Formula  Space group  Case  Method  Remark  Local p-channel spin population (PAW-sphere projection) [electrons]
monoclinic ZrO2  P2_1/c  N_O–Al_Zr complex, charge +3, spin 1/2, on the O site with 3 Zr at a mean 2.09 Å, about C1 symmetry, nucleus: O with 1 N at 1.35 Å and 2 Zr at 2.19 to 2.31 Å, 1.35 Å from the atom with the most spin  HSE06  -  0.078
sapphire (Al2O3)  -  Y_Al–C_O complex, charge +1, spin 1/2, about C1 symmetry, nucleus: O with 3 Al at 1.83 to 2.12 Å and 1 Y at 2.22 Å, 2.57 Å from the atom with the most spin  HSE06  a lower, rearranged state exists  0.032
monoclinic HfO2  P2_1/c  Ta_Hf–Sr_Hf complex, charge 0, spin 1/2, about C1 symmetry, nucleus: O with 2 Hf at 2.03 to 2.09 Å, 1 O at 2.08 Å and 1 Sr at 2.37 Å, with the most spin  HSE06  -  0.471
beta-Ga2O3  C2/m  Li_Ga–Ca_Ga complex, charge -2, spin 1/2, on the Ga site with 4 O at a mean 1.84 Å and the Ga site with 6 O at a mean 2.00 Å, about C1 symmetry, nucleus: O with 3 Ga at 1.84 to 1.96 Å, 2.76 Å from the atom with the most spin  HSE06  -  0.015